Simulation summary

- Na2AgMnBr5 (space group Cmc21): r²SCAN+U+rVV10 field gradient Vzz (Ag) 3.01 ×10²¹ V/m², field gradient's asymmetry (Ag) 0.92, field gradient Vzz (Mn) 2.20 ×10²¹ V/m², field gradient's asymmetry (Mn) 0.19, quadrupole coupling size (Mn) 17.5 MHz, highest NQR line (Mn) 5.22 MHz
- BaAg2SnTe4 (space group I222): r²SCAN+rVV10 volume 33.5 Å³/atom